At the HSE06-D3(BJ)//r2SCAN+rVV10 level, the reaction C5HF6O2* + H* → Hhfac at a full inhibitor layer of hexafluoroacetylacetone (enol) (bound by Hhfac + OH* → C5HO2F6* + H2O; 2.5 per nm²) on amorphous HfO2 surface bearing 6.7 OH groups per nm² (lateral cell area: 1.19 nm²) (remark: r2SCAN+rVV10 missed its lab check on layers' densities and losses; one patch of a glass that a learned potential made) shows a ΔE‡ of 1.72 eV, a ΔE_rxn to the adsorbed products of 1.70 eV, a reaction energy to the separated products of 2.05 eV and a desorption energy of the gaseous by-product of 0.35 eV.
At the r2SCAN+rVV10 with PBEsol's Born charges and ε∞ level, perovskite-type SrTiO3 in which barium replaces 1 of the strontium atoms in 4 formula units (stress-free, space group Pm, pseudocubic axes a ≤ b ≤ c, single domain at 0 K and fixed strain) (remark: this method missed its lab check; a lower form of the perovskite cell exists; functionals disagree over twofold along one direction; the cell is polar, so this may be a frozen ferroelectric's response; omits the quantum motion that keeps real SrTiO3 non-polar) shows a smallest eigenvalue of the static dielectric tensor of 103, an intermediate principal static dielectric constant of 200 and a largest principal zero-frequency dielectric constant of 482.